Crystal & System & Theory & Remark & Closest bonding distance of adsorbate Cl to surface Zr [Å] & Closest bonding distance of adsorbate Ti to surface O [Å] & d$_{min}$(H···Cl) for O-H···Cl hydrogen bonds donated by the surface [Å] & Largest Ti-Cl bond length change, adsorbed minus free molecule [Å] \\
\hline
adsorbed TiCl$_4$ on the hydroxylated (-111) surface of monoclinic ZrO$_2$, with 4.5 bridging OH groups per nm² & molecular adsorbate, areal density 0.75 nm⁻² & r²SCAN+rVV10 & a bond of the surface opens & 2.72 & 1.94 & 2.06 & 0.323 \\